When AsGaIr2Ta2 (I-42d, tetragonal) is calculated with MPB, on r2SCAN with the gap of HSE06, the smallest distance between the centers of two waveguides for 1550 nm light is 803 nm. We ran MPB, on r2SCAN with the gap of HSE06 on AgGeSbS3 (P21/c) and found that its smallest distance between the centers of two waveguides for 1550 nm light is 1158 nm. When zinc-blende GaAs (F-43m) is calculated with MPB, on r2SCAN with the gap of HSE06, the smallest distance between the centers of two waveguides for 1550 nm light is 1083 nm. When In2PtSe4 (I4/m, tetragonal) is calculated with MPB, on r2SCAN+rVV10 with the gap of HSE06, the smallest distance between the centers of two waveguides for 1550 nm light is 1239 nm. When AgAsS2 (Cc, monoclinic) is calculated with MPB, on r2SCAN+rVV10 with the gap of HSE06, the smallest distance between the centers of two waveguides for 1550 nm light is 1020 nm. When AgSiTe3Zn (P21/c, monoclinic) is calculated with MPB, on r2SCAN with the gap of HSE06, the smallest distance between the centers of two waveguides for 1550 nm light is 1269 nm. We ran MPB, on r2SCAN+rVV10 with the gap of HSE06 on Zn12GaAl3Sb8Te10 (P21212) and found that its smallest distance between the centers of two waveguides for 1550 nm light is 1164 nm. When Cd2Ge2Te3Se (R3m) is calculated with MPB, on r2SCAN+rVV10 with the gap of HSE06, the smallest distance between the centers of two waveguides for 1550 nm light is 746 nm. When In2Se2Te3 (Cm, monoclinic) is calculated with MPB, on r2SCAN+rVV10 with the gap of HSE06, the smallest distance between the centers of two waveguides for 1550 nm light is 961 nm. When Hg3Mo8Se16 (R3m) is calculated with MPB, on r2SCAN+rVV10 with the gap of HSE06, the smallest distance between the centers of two waveguides for 1550 nm light is 858 nm. When Ga3Mo2Se7 (P-6, hexagonal) is calculated with MPB, on r2SCAN+rVV10 with the gap of HSE06, the smallest distance between the centers of two waveguides for 1550 nm light is 1094 nm. When AsCuGa2S2 (I-4m2, tetragonal) is calculated with MPB, on r2SCAN with the gap of HSE06, the smallest distance between the centers of two waveguides for 1550 nm light is 1287 nm. When berndtite (S2Sn) (P-3m1, trigonal) is calculated with MPB, on r2SCAN with the gap of HSE06, the smallest distance between the centers of two waveguides for 1550 nm light is 1408 nm. When AgCuS4Sb2 (P21/m, monoclinic) is calculated with MPB, on r2SCAN with the gap of HSE06, the smallest distance between the centers of two waveguides for 1550 nm light is 1078 nm. When CdZn3Sb2Te3 (P2221) is calculated with MPB, on r2SCAN+rVV10 with the gap of HSE06, the smallest distance between the centers of two waveguides for 1550 nm light is 1177 nm. We ran MPB, on r2SCAN with the gap of HSE06 on ordered Sn0.125Ge0.875B3 (Cm, monoclinic) and found that its smallest distance between the centers of two waveguides for 1550 nm light is 1059 nm. We ran MPB, on r2SCAN with the gap of HSE06 on As2CuGaGeP2Si (P1, triclinic) and found that its smallest distance between the centers of two waveguides for 1550 nm light is 956 nm. We ran MPB, on r2SCAN with the gap of HSE06 on beta-B3Si and found that its smallest distance between the centers of two waveguides for 1550 nm light is 1077 nm. We ran MPB, on r2SCAN with the gap of HSE06 on CuSiP (R3m) and found that its smallest distance between the centers of two waveguides for 1550 nm light is 1087 nm.